- GaAs (gallium arsenide) (F-43m), interstitial zinc at the 30° Shockley partial with an gallium core, Burgers vector 1/6⟨112⟩, line along ⟨110⟩, glide plane (111), core structure: glide set, with its core atoms paired along the line, one defect per 16.0 Å of line: DFT-r2SCAN distance from Zn to its nearest atom (at the core, charge +2) 2.36 Å, Löwdin charge of Zn (at the core, charge +2) 1.20 e, distance of its best site from the core's centre (charge +2) 0.7 Å, excess Voronoi volume of its best site in the clean core (charge +2) 1.5 %
- interstitial Zn in amorphous SiO<sub>2</sub>, q = 0, ensemble mean over amorphous models, lowest-energy site in each: DFT-r2SCAN (remark: this method missed its lab check; a learned potential made the glass) distance from Zn to its nearest atom 3.38 Å
- Si (silicon) (Fd-3m), interstitial zinc atom at a 30° Shockley partial dislocation, Burgers vector 1/6⟨112⟩, line along ⟨110⟩, glide plane (111), core structure: glide set, with its core atoms paired along the line, one defect per 15.4 Å of line: DFT-r2SCAN distance from Zn to its nearest atom (in the bulk, charge +1) 2.46 Å, Löwdin charge of Zn (in the bulk, charge +1) 1.24 e, Hirshfeld moment of Zn (in the bulk, charge +1) 0.15 μB